Computed values

PBEsol run on In5AgLa6, (010)-oriented film, t_film ≈ 8 Å, surface ∥ parent {110}_cubic, outermost In → Sn finished: E_vac − EF = 3.4 eV
LDA run on Zr5In (Cmmm), (010) surface, 20.4 Å film finished: E_vac − EF = 4.3 eV
rev-vdW-DF2 run on Y6BSe3S2 (C2/m), (010) surface, 11.7 Å film finished: E_vac − EF = 2.9 eV
HISS run on (11-20)-oriented rhombohedral Sn2Pd3Sc2 surface (R3m), d_slab = 11.3 Å finished: E_vac − EF = 4.1 eV